Within transition-state theory on optB88-vdW//r2SCAN+rVV10, HfCl4 adsorbed on a full inhibitor layer of butyl(dimethylamino)dimethylsilane (bound by SiMe2(nBu)(NMe2) + H* → SiC6H15* + C2H7N; 2.5 per nm²), less one molecule per cell, on amorphous HfO2 with 6.7 OH per nm² (1.19 nm² cell) (remark: not checked against measurements; one patch of a glass that a learned potential made; with estimated vibrations) is found to have an E$_{a}$(molecular desorption, 250 °C) in the Arrhenius rate law of 1.62 eV, a common logarithm of k$_{des}$ in s⁻¹ for the molecularly adsorbed species leaving intact at 150 °C of -1.8, a common logarithm of k$_{des}$ in s⁻¹ for the molecularly adsorbed species leaving intact at 250 °C of 2.0 and a common logarithm of k$_{des}$ in s⁻¹ for the molecularly adsorbed species leaving intact at 350 °C of 4.4.